Simulation summary

According to DFT-r2SCAN, Ta4N3 (space group I4/mmm) (+0.8% uniaxial strain along [001]) has a mean transverse normal strain of -0.164 %.
At the DFT-r2SCAN level, In4Al3As2Sb5 (space group R3m) (+3% uniaxial strain along [0001]) shows a mean transverse normal strain of -0.629 %.
According to DFT-r2SCAN, rhombohedral Bi (space group R-3m) (-1.5% uniaxial strain along [1-100]) has a mean transverse normal strain of 0.630 %.
At the DFT-r2SCAN level, Sn2Ge2SSe3 (space group R3m) (-0.75% uniaxial strain along [11-20]) shows a mean transverse normal strain of 0.395 %.